Calculated properties

Q: What does r2SCAN+rVV10 give for Ba2Pd2Tl (space group Immm)?
A: The density is 8.23 g cm⁻³, the cohesive energy is 3.69 eV/atom and the total DOS at the Fermi energy is 0.613 per eV per atom.

Q: What does HSE06 give for As2Xe (space group P63/mmc)?
A: The calculated E_g^dir is 1.72 eV.

Q: What does HSE06 give for Cs2Ag2TiS4 (space group P42/mcm, no. 132)?
A: The calculated E_g^dir is 2.88 eV.

Q: What does r2SCAN+rVV10 give for CuHg2 (space group P4/mmm)?
A: The ΔE_f is 0.1 eV/atom.

Q: What does r2SCAN+rVV10 give for TlTaSe2 (space group P-6m2, no. 187)?
A: The ΔE_f is -0.8 eV/atom.

Q: What does linear response in PBEsol give for Au5Cd (space group R32, no. 155)?
A: The electron-phonon coupling constant λ is 0.24.

Q: What does PBEsol give for Na3TmHg2Pb2 (space group P4/mmm, no. 123) (remark: 4f moments left out)?
A: The net magnetization is 0.0 μB per atom.

Task: estimate the r2SCAN+rVV10 result for Rb2NaTlBr6 (space group Fm-3m).
Answer: net magnetization 0.0 μB per atom

Q: What does PBEsol give for LiCaAl (space group Pnma, no. 62) (wavelength: 350, thickness: 10)?
A: The smallest principal plasma frequency ħω_p is 1.85 eV, the principal plasma energy ratio ħω_p,mid/ħω_p,max is 0.95, the reflectivity at 350 nm is 59 %, the plasmonic FOM (−Re ε/Im ε) at 350 nm is 0.88, the L* colour parameter is 85 and the CIELAB a* is -2.

Q: What does Boltzmann transport with scattering in proportion to the density of states (r2SCAN's bands fitted to HSE06's, with spin-orbit coupling) give for Y2SiCl2 (space group P63mc, no. 186) (temperature: 600, bands: hse06)?
A: The undoped Seebeck coefficient at 600 K (scattering rate proportional to the DOS) is -263 μV K⁻¹.

Q: What does DD-r2SCANH with spin-orbit coupling give for SrLa2S2F4 (space group I4/mmm)?
A: The calculated electronic band gap is 3.6 eV.

Q: What does r2SCAN+rVV10 give for Ga2SiHSe2 (space group P-3m1, no. 164)?
A: The ΔE_f is -0.4 eV/atom.

Q: What does r2SCAN give for Mo2BC (space group Cmcm)?
A: The mean atomic volume is 10 Å³/atom.

Q: What does r2SCAN+rVV10 give for Ra3SnSe3S (space group Cmc21, no. 36)?
A: The hole effective mass in the heaviest direction is 3.92 m₀, the energy separation between the highest and second-highest valence bands at the VBM k-point is 0.36 eV, the smallest vertical gap to the next band up among states near the conduction band edge is 0.02 eV and the smallest separation ΔE_min to the next band for near-edge hole states is 0.18 eV.

Q: What does r2SCAN+rVV10 give for Y3C4Cl2 (space group C2/m, no. 12)?
A: The density is 4.01 g cm⁻³, the signed distance to the hull of all other phases (positive above) is 51 meV/atom, the cohesive energy is 6.30 eV/atom and the total DOS at the Fermi energy is 0.23 per eV per atom.

Task: estimate the PBEsol result for CaCO3 (space group R32, no. 155).
Answer: density 2.70 g cm⁻³
In experiments on CaCO3 (calcite, R-3c), the density is 2.71 g/cm³ (at STP).